First-principles data

zincblende GaBi
functional: rSCAN
average DOS within approximately ±0.2 eV of the Fermi level: 0.068 states/eV per atom

tetragonal Pt5InAs (#123), +3% biaxial strain in the (100) plane
functional: DFT (PBE)
average DOS within approximately ±0.2 eV of the Fermi level: 0.252 states/eV per atom
strain energy: 15.85 meV/atom
⟨σ∥⟩ (tension positive): 4.461 GPa

monoclinic Pt3PdGe2Si2 (#6)
functional: DFT (PBEsol)
average DOS within approximately ±0.2 eV of the Fermi level: 0.248 states/eV per atom

rhombohedral ZnGePAs (#160), at 2 GPa
functional: PBE+D3(BJ)
average DOS within approximately ±0.2 eV of the Fermi level: 0.067 states/eV per atom

cubic GeIn (#221), on the lattice of PdIn
functional: DFT (PBEsol)
average DOS within approximately ±0.2 eV of the Fermi level: 0.447 states/eV per atom
Fermi velocity averaged over the Fermi surface: 13.86 10⁵ m/s
elastic stiffness c11: 137.7 GPa
elastic stiffness c12: 187.8 GPa
elastic stiffness c44: 46.69 GPa

Pb2RuTaO6 (P4/mmm), +2% uniaxial strain along [001]
functional: DFT (LDA)
average DOS within approximately ±0.2 eV of the Fermi level: 0.355 states/eV per atom
spin polarization near the Fermi level: -22.27 %
maximum spin magnetic moment on a single atom: 0.576 μB

cubic HfSc3N4 (#221), -1.5% uniaxial strain along [001]
functional: WC
average DOS within approximately ±0.2 eV of the Fermi level: 0.148 states/eV per atom

MnFeP2Se6, two-dimensional structure
functional: DFT (r2SCAN)
average DOS within approximately ±0.2 eV of the Fermi level: 0.477 states/eV per atom
spin polarization near the Fermi level: -47.40 %
maximum spin magnetic moment on a single atom: 4.280 μB

orthorhombic HfIrSi2 (#31)
functional: revPBE
average DOS within approximately ±0.2 eV of the Fermi level: 0.392 states/eV per atom

Zr4IrCu3 (P4/mmm)
functional: revPBE
average DOS within approximately ±0.2 eV of the Fermi level: 1.038 states/eV per atom

monoclinic Ag3In3Bi2 (#6), at 1.5 GPa
functional: DFT (LDA)
average DOS within approximately ±0.2 eV of the Fermi level: 0.399 states/eV per atom

rhombohedral HfTaC2 (#166)
functional: DFT (PBEsol)
average DOS within approximately ±0.2 eV of the Fermi level: 0.283 states/eV per atom
Fermi velocity averaged over the Fermi surface: 7.365 10⁵ m/s

MoSnSe4, two-dimensional structure
functional: revPBE
average DOS within approximately ±0.2 eV of the Fermi level: 0.556 states/eV per atom

hexagonal AuMgPt4 (#174)
functional: LAK
average DOS within approximately ±0.2 eV of the Fermi level: 0.564 states/eV per atom

tetragonal BaFeCoAs2 (#119), +2% biaxial strain in the (001) plane, other dimensions held
functional: DFT (PBE)
average DOS within approximately ±0.2 eV of the Fermi level: 0.621 states/eV per atom
strain energy: 9.220 meV/atom
⟨σ∥⟩ (tension positive): 3.602 GPa

rock-salt SiC (Fm-3m)
functional: DFT (LDA)
average DOS within approximately ±0.2 eV of the Fermi level: 0.139 states/eV per atom
energy per atom referenced to the R3m structure: 663.6 meV/atom

rhombohedral ordered Ge0.125Si0.875 (#146)
functional: GFN1-xTB (tight binding)
average DOS within approximately ±0.2 eV of the Fermi level: 0.116 states/eV per atom

hexagonal Mg3Hg3As2P (#174)
functional: DFT (r2SCAN)
remark: doubtful
average DOS within approximately ±0.2 eV of the Fermi level: 0.251 states/eV per atom

tetragonal CaNiGeH (#129), +0.5% biaxial strain in the (100) plane
functional: DFT (PBEsol)
average DOS within approximately ±0.2 eV of the Fermi level: 0.354 states/eV per atom
strain energy: 0.222 meV/atom
⟨σ∥⟩ (tension positive): 0.611 GPa

hexagonal ordered Ti0.5Zr0.5N (#187)
functional: DFT (LDA)
average DOS within approximately ±0.2 eV of the Fermi level: 0.263 states/eV per atom
Fermi velocity averaged over the Fermi surface: 5.396 10⁵ m/s

orthorhombic IrNiGe2 (#31), +3% biaxial strain in the (001) plane
functional: DFT (PBE)
average DOS within approximately ±0.2 eV of the Fermi level: 0.274 states/eV per atom
strain energy: 18.82 meV/atom
⟨σ∥⟩ (tension positive): 6.377 GPa

GeHg2SnO5 (P3m1)
functional: PBE+D3(BJ)
average DOS within approximately ±0.2 eV of the Fermi level: 0.190 states/eV per atom

cubic WS3 (#221)
functional: DFT (PBEsol)
average DOS within approximately ±0.2 eV of the Fermi level: 0.645 states/eV per atom
Fermi velocity averaged over the Fermi surface: 5.280 10⁵ m/s
shear modulus (VRH average): 41.35 GPa
modulus of elasticity (Hill average): 109.5 GPa
elastic stiffness c11: 239.6 GPa
elastic stiffness c12: 35.59 GPa

rhombohedral ordered Sn0.5Ge0.4Si0.1 (#160)
functional: DFT (PBE)
average DOS within approximately ±0.2 eV of the Fermi level: 0.161 states/eV per atom

monoclinic HfTaTi2Si4 (#6)
functional: DFT (PBE)
average DOS within approximately ±0.2 eV of the Fermi level: 0.450 states/eV per atom

monoclinic PdNi3SiGe3 (#6)
functional: DFT (r2SCAN)
average DOS within approximately ±0.2 eV of the Fermi level: 0.287 states/eV per atom

orthorhombic Ba2MnVO6 (#25)
functional: DFT (PBEsol)
average DOS within approximately ±0.2 eV of the Fermi level: 0.211 states/eV per atom
spin polarization near the Fermi level: 6.73 %
maximum spin magnetic moment on a single atom: 2.861 μB

rhombohedral Sb (#166), +2% biaxial strain in the (0001) plane
functional: DFT (PBE)
remark: doubtful
average DOS within approximately ±0.2 eV of the Fermi level: 0.058 states/eV per atom

hexagonal Zr7V (#187)
functional: BLYP
average DOS within approximately ±0.2 eV of the Fermi level: 0.988 states/eV per atom
spin polarization near the Fermi level: 6.32 %
maximum spin magnetic moment on a single atom: 1.239 μB

Co2Ni2Cu (R-3m), +3% biaxial strain in the (0001) plane
functional: DFT (PBEsol)
average DOS within approximately ±0.2 eV of the Fermi level: 1.174 states/eV per atom
spin polarization near the Fermi level: -71.58 %
maximum spin magnetic moment on a single atom: 1.674 μB
strain energy: 25.61 meV/atom
⟨σ∥⟩ (tension positive): 11.99 GPa

hexagonal TaReS2Te2 (#187)
functional: DFT (LDA)
average DOS within approximately ±0.2 eV of the Fermi level: 0.572 states/eV per atom

trigonal TiMoS2Se2 (#156), +4.5% biaxial strain in the (0001) plane, other dimensions held
functional: rVV10
remark: doubtful
average DOS within approximately ±0.2 eV of the Fermi level: 0.257 states/eV per atom